LiPtPd$_{2}$ (Cmmm) was studied in HSE, where its cell volume per atom equals 14 Å³/atom. WCr$_{2}$ (P6$_{3}$/mmc) was studied in GGA-PBEsol, where its cell volume per atom equals 13 Å³/atom. Within GGA-PBEsol, NbPtGe (P2$_{1}$/m) is found to have a cell volume per atom of 16 Å³/atom. MgAgCl$_{3}$ (R$\bar{3}$) was studied in HSE, where its cell volume per atom equals 23 Å³/atom.